We ran PBEsol ΔSCF on r²SCAN+rVV10 geometries on a surface Pt atom (bonded to 9 Pt, and to N of the adsorbate; 0.1 Å above the adsorbate-free surface's top heavy atom; one of 2 alike) beside the adsorbed product of the step NH3 → NH2* + H* (NH3 dissociates at a bond to H) on clean Pt(111) surface (surface concentration Γ = 0.94 nm⁻²) (remark: the program warned about the relaxation's electronic state; the product may have lower forms) and found that its core-level Pt 4f7/2 binding energy (from the Fermi level, calibrated to one measured line) is 71.32 eV and its core-level Pt 4f7/2 binding-energy shift (relative to the substrate's own line) is 0.25 eV.